Simulation summary

When melt-quenched amorphous silicon zirconium oxide (Zr/(Si+Zr) = 0.2) is calculated with r²SCAN+rVV10 (remark: a learned potential made the glass; the cells have voids; this method failed its lab check; its conductivities tend to be low), the Allen-Feldman thermal conductivity at 300 K is 0.777 W/(m K) and the thermal diffusivity at 300 K is 0.449 mm²/s. When amorphous Sn29Zn29In28Ge14 oxide is calculated with r²SCAN+rVV10 (remark: a learned potential made the glass; this method failed its lab check; its conductivities tend to be low), the Allen-Feldman thermal conductivity at 300 K is 0.740 W/(m K) and the thermal diffusivity at 300 K is 0.296 mm²/s. We ran DFT-r2SCAN on melt-quenched amorphous Ta–N (67 at.% Ta and 33 at.% N) (remark: a learned potential made the glass; some cells are partly ordered; not converged) and found that its thermopower at 300 K is -2.9 μV/K. We ran r²SCAN+rVV10 on melt-quenched amorphous La₀.₆₃Zr₀.₁₆Hf₀.₁₂Ti₀.₀₉Ox (remark: a learned potential made the glass; this method failed its lab check; its conductivities tend to be low) and found that its Allen-Feldman thermal conductivity (600 K) is 0.854 W/(m K). When melt-quenched amorphous Si₀.₅₉Y₀.₃Sr₀.₁₁Ox is calculated with r²SCAN with HSE06's shift (remark: a learned potential made the glass), the calculated Tauc gap is 6.389 eV and the refractive index at 633 nm is 1.671. When amorphous In58Si25Mg17 oxide is calculated with r²SCAN+rVV10 (remark: a learned potential made the glass), the density is 5.31 g/cm³. We ran r²SCAN+rVV10 on amorphous As11Ge11Se62Te16 (remark: a learned potential made the glass) and found that its density is 4.562 g/cm³, its Young's modulus is 15.138 GPa, its mean coordination is 2.360, its mean bond length is 2.451 Å and its formation energy is -0.044 eV/atom. When Mg on Zr's site in amorphous ZrO2 is calculated with DFT-HSE06 (remark: this method missed its lab check; a learned potential made the glass), the standard deviation over sites of the vertical level above valence band (charge -1 to -2) is 0.33 eV. When melt-quenched amorphous Si-Al-O-N (cation ratio Si:Al = 61:39, N/(N+O) = 0.28) is calculated with DFT-r2SCAN (remark: a learned potential made the glass), the formation energy is -2.384 eV/atom. When melt-quenched amorphous Zr₀.₅Ti₀.₃Bi₀.₂Ox is calculated with r²SCAN+rVV10 (remark: a learned potential made the glass), the electronic dielectric constant is 5.11 and the static dielectric constant is 26.2. We ran r²SCAN+rVV10 on amorphous Sn46Ga34In20 oxide (remark: a learned potential made the glass) and found that its harmonic heat capacity (100 K) is 0.167 J/(g K), its harmonic heat capacity (150 K) is 0.250 J/(g K), its harmonic heat capacity (200 K) is 0.314 J/(g K), its harmonic heat capacity (250 K) is 0.363 J/(g K), its harmonic heat capacity (300 K) is 0.399 J/(g K) and its harmonic heat capacity (400 K) is 0.445 J/(g K). When melt-quenched amorphous Si-B-O-N (cation ratio Si:B = 61:39, N/(N+O) = 0.23) is calculated with r²SCAN+rVV10 (remark: a learned potential made the glass), the electronic dielectric constant is 2.43 and the static dielectric constant is 4.23. When melt-quenched amorphous Al₀.₅₇Si₀.₃₆Ca₀.₀₇Ox is calculated with r²SCAN+rVV10 (remark: a learned potential made the glass), the harmonic heat capacity (100 K) is 0.254 J/(g K), the harmonic heat capacity (150 K) is 0.416 J/(g K), the harmonic heat capacity (200 K) is 0.555 J/(g K), the harmonic heat capacity (250 K) is 0.669 J/(g K), the harmonic heat capacity (300 K) is 0.762 J/(g K) and the harmonic heat capacity (400 K) is 0.897 J/(g K). We ran r²SCAN+rVV10 on melt-quenched amorphous Ge–Si–Se (35 at.% Ge, 26 at.% Si and 39 at.% Se) (remark: a learned potential made the glass) and found that its harmonic heat capacity (100 K) is 0.226 J/(g K), its harmonic heat capacity (150 K) is 0.286 J/(g K), its harmonic heat capacity (200 K) is 0.321 J/(g K), its harmonic heat capacity (250 K) is 0.342 J/(g K), its harmonic heat capacity (300 K) is 0.356 J/(g K) and its harmonic heat capacity (400 K) is 0.371 J/(g K). When a Nb_Al center in melt-quenched amorphous aluminum-magnesium-oxygen (28.6 at.% Al, 14.3 at.% Mg and 57.1 at.% O) (average over sites) is calculated with DFT-HSE06 (remark: this method missed its lab check; a learned potential made the glass; only 1 of 6 sites gave a value), the vertical level above valence band (charge 0 to -1) is 5.55 eV and the vertical level below conduction band (charge 0 to -1) is -0.48 eV. When melt-quenched amorphous La-Hf-O-N (cation ratio La:Hf = 56:44, N/(N+O) = 0.13) is calculated with r²SCAN+rVV10 (remark: a learned potential made the glass; this method failed its lab check; its conductivities tend to be low), the Allen-Feldman thermal conductivity (100 K) is 0.412 W/(m K), the Allen-Feldman thermal conductivity (150 K) is 0.540 W/(m K), the Allen-Feldman thermal conductivity (200 K) is 0.629 W/(m K), the Allen-Feldman thermal conductivity (250 K) is 0.689 W/(m K), the Allen-Feldman thermal conductivity (400 K) is 0.780 W/(m K) and the Allen-Feldman thermal conductivity (500 K) is 0.806 W/(m K).